Computed values

Within r2SCAN, GaIr$_2$Nb$_2$Sb (I$\bar{4}$2d) is found to have an average volume per atom of 19.0 Å3/atom.